Q: What does r²SCAN give for In2Ga5Sb7 [I-4m2]?
A: The cell length a is 4.429 Å, the lattice parameter c is 43.69 Å, the mass per unit volume is 5.543 g/cm^3 and the mean nearest-neighbour distance is 2.691 Å.

Task: estimate the HSE06+D3(BJ) result for β-AuSe [C2/m] (remark: without LO-TO splitting).
Answer: top zone-centre optical mode 236 1/cm

Q: What does rVV10 give for AgGeS₂Se [C2/m, no. 12] ((001) plane strained biaxially by +1.5%)?
A: The mean density of states in a window of roughly ±0.2 eV centred on E_F is 0.581 states/eV per atom, the strain energy E_s is 1.465 meV atom⁻¹ and the direction-averaged in-plane stress σ_ip (positive for tension) is 0.689 GPa.

Q: What does r²SCAN give for AlCdInSe₃Te [P1, no. 1]?
A: The conduction-band effective mass is 0.18 mₑ.

Q: What does HSE give for CaWO4 [I41/a] (+1.12% shear strain between [110] and [001])?
A: The min. optical phonon freq. at Γ (imag. as negative) is 84.69 1/cm.

Task: estimate the PET-OMat-S (machine-learned potential) result for tetragonal HfO₃Sr ((100) plane strained biaxially by +3%).
Answer: strain energy E_s 23.80 meV atom⁻¹ and direction-averaged in-plane stress σ_ip (positive for tension) 8.700 GPa

Q: What does PBEsol+U give for Ba3SiS4O [R3m] (on the lattice of Ba3GeS4O)?
A: The calculated E_gap is 2.82 eV.

Task: estimate the GGA-PBEsol result for Mn₄TiZr [F4̄3m, no. 216].
Answer: magnetic moment per atom 0.40 μB/atom

Task: estimate the LDA result for KScTe₂ [P4̄2₁m, no. 113] (remark: without LO-TO splitting).
Answer: top zone-centre optical mode 276 1/cm

Task: estimate the r²SCAN+D3(BJ)-ATM result for NbO₁₀V₃ [Pm, no. 6].
Answer: heat of formation -2.53 eV atom⁻¹

Task: estimate the GGA-PBEsol result for MgHgTe2 [Pmn21] (at 1 GPa).
Answer: calculated E_gap 0.63 eV

Task: estimate the GGA-PBEsol result for BaSr3H4N4 [Imm2].
Answer: directional harmonic mean hole mass ⟨1/m_h*⟩⁻¹ 0.974 mₑ, arithmetic mean of the Voigt and Reuss shear moduli 12.95 GPa, isotropic Young's modulus in the Voigt–Reuss–Hill (VRH) scheme 35.52 GPa, maximum zone-centre vibrational frequency of the computational cell 3188 1/cm, energy relative to the composition-weighted average of SrHN and BaHN in their Cmcm forms 11.39 meV atom⁻¹ and Hill-averaged Poisson ratio 0.371